{"formula": "D019 Ti3In", "sg": "P63/mmc", "xc": "r²SCAN", "width of the hyperbolic range of photon energy [eV]": 0.00, "chroma C*": 1, "lightness L*": 77, "redness a*": 1, "yellowness b*": 0.0, "least plasma energy over polarisations [eV]": 1.87}